CHCCHCCHC(a) → CHCCHCCH(a) + C(a) on the rhodium (100) surface; optB88-vdW//rev-vdW-DF2 (remark: not checked against measurements); reaction energy at infinite separation of the adsorbed species: -0.20 eV
dissociation of adsorbed HCHO into adsorbed HCO and H on F-precovered Mo(110) (10.7 F atoms per nm²), cell cross-section 1.12 nm^2; optB88-vdW//rev-vdW-DF2 (remark: not checked against measurements; the layer rearranges into a higher form than its reference, and a lower one may exist; the layer has a lower arrangement that the search missed); reaction energy at infinite separation of the adsorbed species: -0.46 eV
hydroxylated monoclinic HfO2(-111) surface bearing 2.3 terminal OH and 2.3 bridging OH per nm², reaction O-H* + GaMe3 → O-GaMe2* + CH4 (first ligand exchange), slab area 1.31 nm² per cell; HSE06-D3(BJ)//r²SCAN+rVV10 (remark: not checked against measurements; other bonds change too); energy of the separated products relative to the separated reactants: -1.21 eV; reaction energy from isolated reactants to adsorbed products (before desorption): -1.52 eV; ΔE_des (gaseous product): 0.31 eV
x = 1.75 composition of a-SiOₓ modeled by Si40O70, reaction Si-Si + HCl → Si-Cl + H-Si of one molecule with one Si-Si bond, for cleavage of one 2.35 Å bond chosen for its low TS energy, with attack on Si bound to 3 O and 1 Si, the leaving-group Si joined to 3 O and 1 Si at 105°, 112° and 116° to the cleaved bond; rev-vdW-DF2 on r²SCAN+rVV10 geometries (remark: the same calculation in r2SCAN+rVV10 missed its lab check on reaction energies; the glass is a bond-switching model); reaction energy relative to the gas-phase molecule and the pristine glass (negative = exothermic): -0.20 eV
the reaction SiH3Cl* → SiH2Cl* + H* on Si-terminated PtSi(011) (axes b < a < c) precovered with 3.8 CH3 per nm², 1.58 nm² cell; r²SCAN+rVV10//rev-vdW-DF2 (remark: not checked against measurements); reaction energy at infinite separation of the adsorbed species: -1.57 eV
reaction CNH* → NH* + C* on theta-CuAl2(101) with mixed Al/Cu termination; r²SCAN+rVV10//rev-vdW-DF2 (remark: not checked against measurements; the surface itself rearranges); reaction energy at infinite separation of the adsorbed species: -0.72 eV
the reaction Ir(MeCp)(chd)* → Ir(MeCp)* + chd* on Ir(100), chd: 1,3-cyclohexadiene; RPBE//rev-vdW-DF2 (remark: this method puts whole depositions too far uphill; an adsorbate's ring lies on the surface, and has nearly left its metal); reaction energy at infinite separation of the adsorbed species: -1.49 eV
reaction RuCl4* → RuCl3* + Cl* on Ru/Si-terminated CsCl-type RuSi(110) precovered with 14.4 Si per nm², cell cross-section 0.97 nm^2; RPBE//rev-vdW-DF2 (remark: this method puts whole depositions too far uphill; the surface itself rearranges; the layer rearranges into a higher form than its reference, and a lower one may exist; an adsorbed state may be short-lived); reaction energy at infinite separation of the adsorbed species: -1.93 eV
Ge(111) with one H bonded to every outermost Ge atom, etch step (*Ge)GeF3 + F(g) → *Ge• + GeF4(g) (F• breaking the last Ge-Ge back bond; once the site has reacted with 2 HF), 1.25 nm^2 surface supercell; HSE06-D3(BJ)//r²SCAN+rVV10 (remark: not checked against measurements; its electronic state is in doubt); net reaction energy including product desorption, relative to the separated reactants: -2.73 eV; reaction energy from the separated reactants to the adsorbed products, before desorption: -3.05 eV; E_des(product): 0.32 eV
surface dissociation step CH3CH(CH3)O* + * → CH3CH(CH2)O* + H* on Si/Ti-terminated Ti5Si3(0001); rev-vdW-DF2 (remark: not checked against measurements; the program warned about an electronic state); reaction energy at infinite separation of the adsorbed species: -0.63 eV
NiHCl* + H* -> NiCl* + H2* step on the Al-terminated Ni2Al3(10-11) slab; r²SCAN+rVV10//rev-vdW-DF2 (remark: this method puts whole depositions too far uphill); reaction energy at infinite separation of the adsorbed species: 0.97 eV
the reaction CNH2* → CNH* + H* on Al/Ru-terminated RuAl(110); optB88-vdW//rev-vdW-DF2 (remark: not checked against measurements); reaction energy at infinite separation of the adsorbed species: 0.09 eV